Simulation summary

Task: estimate the DD-PBE0 result for molecular O2 at an interstitial site in a-InGaZnO4 with a reduced density of 5.53 g/cm³ (at a site beside a void where it rests at charge 0 as a triplet O2 molecule, with O bonded to no metal, and O bonded to no metal) (remark: a learned potential made the glass; not checked against measurements, and a related check on crystals missed; one site in one model; includes a lasting rearrangement of the glass).
Answer: (0/2−) level's depth below the conduction band minimum 1.18 eV, (0/−) level's depth below the conduction band minimum 1.58 eV and (−/2−) level's depth below the conduction band minimum 0.78 eV